DFT results

Q: What does r2SCAN meta-GGA give for rhombohedral LaPd4In3 in R-3m (remark: metallic, and in good metals electrons carry most of the heat)?
A: The bulk over shear modulus is 3.55, the longitudinal sound speed is 3.77 km/s, the transverse sound speed is 1.71 km/s, the mean sound speed is 1.93 km/s, the Debye temperature is 211 K and the minimum lattice thermal conductivity is 0.54 W/(m K).